DFT results

crystal & system & functional & remark & result \\
\hline
clean (110) facet of W & reaction WCl5 → WCl4* + Cl* at a full inhibitor layer of acetic acid (bound by AcOH → C2H3O2* + ½ H2; 7.4 per nm²), 1.48 nm² cell & optB88-vdW//r2SCAN+rVV10 & not checked against measurements; from a constrained structure, not a true saddle & apparent barrier (transition state vs. separated reactants) 3.99 eV \\
amorphous SiO2 with 4.1 OH per nm² & reaction O-[C3H9Si]* + WF6 → O-WF5* + [C3H9Si]F at a full inhibitor layer of (dimethylamino)trimethylsilane (bound by SiMe3(NMe2) + H* → SiC3H9* + C2H7N; 2.8 per nm²), less one molecule per cell,, 1.45 nm² cell & rev-vdW-DF2//r2SCAN+rVV10 & not checked against measurements; one patch of a glass that a learned potential made; the slab has a lower form & apparent barrier (transition state vs. separated reactants) 1.72 eV; surface reaction barrier starting from the adsorbed state 2.03 eV; reaction energy from the separated reactants to the adsorbed products -0.50 eV; ΔE, separated reactants → separated products -0.06 eV \\
amorphous Ta2O5 film surface with an areal OH density of 4.7/nm² & reaction [C5H7O2]* + Ru(tmm)(CO)3 → [C5H7O2]Ru(tmm)(CO)2* + CO (Ru(tmm)(CO)3 = tricarbonyl(trimethylenemethane)ruthenium) at a full inhibitor layer of acetylacetone (enol) (bound by Hacac + OH* → C5H7O2* + H2O; 3.1 per nm²), 1.27 nm² cell & ωB97M-V//r2SCAN+rVV10 & not checked against measurements; an unconfirmed saddle; one patch of a glass that a learned potential made; the slab has a lower form & apparent barrier (transition state vs. separated reactants) 1.49 eV; surface reaction barrier starting from the adsorbed state 2.26 eV \\
fluorosilicate glass (SiOF) with 7% F (modelled as Si36F8O68) & reaction Si-F + HBr → Si-Br + HF of one molecule with one Si-F bond, lowest found in a search over such bonds & r2SCAN on r2SCAN+rVV10 geometries & barely checked against measurements; the glass is a bond-switching model; probably about 0.2 eV too low, to judge by coupled cluster on molecules & ΔE‡ (relative to the separated gas molecule and glass) 1.66 eV \\
hydrogen-terminated GaN(0001) surface & reaction SiH2(g) + H* → SiH3* (insertion in a surface bond) at a surface Ga atom, H on three top atoms in four, 1.05 nm² cell & HSE06-D3(BJ)//r2SCAN+rVV10 & not checked against measurements; a structure isn't fully relaxed & apparent activation energy (TS relative to the separated reactants) -1.52 eV \\
ZrO2 glass & reaction Zr-O + H2O → Zr-OH + H-O of one molecule with one Zr-O bond, mean over 3 typical bonds & rev-vdW-DF2 on r2SCAN+rVV10 geometries & barely checked against measurements; a learned potential made the glass; probably about 0.2 eV too low, to judge by coupled cluster on molecules; the search is unsure in glasses with a metal; at some sites the attacked bond doesn't fully break & ΔE‡ (relative to the separated gas molecule and glass) 1.72 eV \\
clean (0001) facet of Ru & reaction Ru(EtCp)(dmpd) → C14H19Ru* + H* (by C-H scission; Ru(EtCp)(dmpd) = (2,4-dimethylpentadienyl)(ethylcyclopentadienyl)ruthenium) at a full inhibitor layer of trimethoxy(propyl)silane (bound by Si(nPr)(OMe)3 → SiC6H15O3* + ½ H2; 1.9 per nm²), 1.57 nm² cell & r2SCAN+rVV10 & not checked against measurements; an unconfirmed saddle & apparent barrier (transition state vs. separated reactants) 1.17 eV; surface reaction barrier starting from the adsorbed state 1.93 eV; ΔE_TS, inhibited minus uninhibited surface, each at its best site 2.82 eV \\
bare Cu(111) & reaction [C2H5S]* + HfCp(NMe2)3 → NMe2* + [C2H5S]Hf(C5H5)(NMe2)2 (HfCp(NMe2)3 = (cyclopentadienyl)tris(dimethylamido)hafnium) at a full inhibitor layer of ethanethiol (bound by EtSH → C2H5S* + ½ H2; 6.1 per nm²), 1.48 nm² cell & optB88-vdW//r2SCAN+rVV10 & not checked against measurements; a higher saddle may lie on the way; a surface atom is drawn up, over an unknown barrier; an inhibitor lifts off the surface, over an unknown barrier; an unconfirmed saddle & apparent barrier (transition state vs. separated reactants) 1.54 eV; surface reaction barrier starting from the adsorbed state 2.25 eV \\
non-crystalline sp² BN & reaction B-N + NH3 → B-NH2 + H-N of one molecule with one B-N bond, lowest found in a search over such bonds & r2SCAN+rVV10 & barely checked against measurements; the glass is a bond-switching model; probably about 0.2 eV too low, to judge by coupled cluster on molecules & ΔE‡ (relative to the separated gas molecule and glass) -1.13 eV \\
low-k organosilicate glass (SiCOH) with a 1:3 CH3:Si ratio (Si30C10O55H30 supercell) & reaction Si-CH3 + HF → Si-F + CH4 of one molecule with one Si-CH3 bond, at one 1.83 Å bond picked for a low transition state, with the attacked Si bonded to 3 O and 1 C, and the leaving C to 3 H and 1 Si at angles of 109°, 111° and 113° to the bond & rev-vdW-DF2 on r2SCAN+rVV10 geometries & barely checked against measurements; the glass is a bond-switching model; probably about 0.2 eV too low, to judge by coupled cluster on molecules & ΔE‡ (relative to the separated gas molecule and glass) 1.28 eV; activation barrier ΔE‡ referenced to the molecule's most stable precursor state at the bond 1.56 eV \\
amorphous Al2O3 film surface with an areal OH density of 7.2/nm² & reaction O-H* + MoO2Cl2 → O-MoO2Cl* + HCl at a full inhibitor layer of 1-octanethiol (bound by OctSH + OH* → C8H17S* + H2O; 4.5 per nm²), less one molecule per cell,, 1.11 nm² cell & HSE06-D3(BJ)//r2SCAN+rVV10 & not checked against measurements; one patch of a glass that a learned potential made; the slab has a lower form & apparent barrier (transition state vs. separated reactants) -0.25 eV; surface reaction barrier starting from the adsorbed state 1.08 eV; ΔE, separated reactants → separated products -0.02 eV \\
amorphous HfO2 with 6.7 OH per nm² & reaction [C2H5O]* + Hf(NMe2)4 → NMe2* + [C2H5O]Hf(NMe2)3 (Hf(NMe2)4 = tetrakis(dimethylamido)hafnium) at a full inhibitor layer of ethanol (bound by EtOH + OH* → C2H5O* + H2O; 5.9 per nm²), 1.19 nm² cell & rev-vdW-DF2//r2SCAN+rVV10 & not checked against measurements; from a constrained structure, not a true saddle; one patch of a glass that a learned potential made & apparent barrier (transition state vs. separated reactants) 1.86 eV; surface reaction barrier starting from the adsorbed state 2.54 eV \\